When the (001) surface of TiGa2 [I41/amd] (6.0 Å film) is calculated with hybrid DFT (HSE06), the E_vac − EF is 4.1 eV.

We ran vdW-DF3-opt2 on a (010) film of Hf2S3 (about 11 Å thick, with Te for the outermost S) and found that its E_vac − EF is 4.3 eV.

We ran HISS on Sc₂ZnN(001) [Cmcm] (6.6 Å film) and found that its E_vac − EF is 3.4 eV.

When the (110) surface of Fe3CoNi [P4mm] (5.2 Å film) is calculated with vdW-DF-C09, the E_vac − EF is 4.5 eV.

When a slab cut parallel to the (100) plane of RuIn₃ (about 7 Å thick, with Cd for the outermost In) is calculated with DFT (LDA), the E_vac − EF is 3.8 eV.

When Nb₄SiBi₂(101) [I4/mcm] (11.1 Å film) is calculated with rev-vdW-DF2, the E_vac − EF is 4.2 eV.

We ran DFT (r2SCAN) on Ta₄Ir(100) [I4/m] (7.1 Å film) and found that its E_vac − EF is 3.8 eV.

When Rb₂NbCl₆(111) [Fm3̄m] (17.2 Å film) is calculated with WC (remark: doubtful), the E_vac − EF is 3.9 eV.

When L12 FePd₃(311) (6.9 Å film) is calculated with HSE03 (remark: doubtful: the cells may be in different spin or electronic states, so their differences needn't come from the stated change), the E_vac − EF is 4.6 eV.

When Sr₂PdAg(110) [Fm3̄m] (10.6 Å film) is calculated with hybrid DFT (HSE06), the E_vac − EF is 2.4 eV.

We ran DFT (PBEsol) on the (110) surface of Hf2ZrCo3 [P4/mmm] (8.8 Å film) and found that its E_vac − EF is 4.0 eV.

When RhPtCu₄(101) [P4/mmm] (10.5 Å film) is calculated with DFT (r2SCAN), the E_vac − EF is 4.7 eV.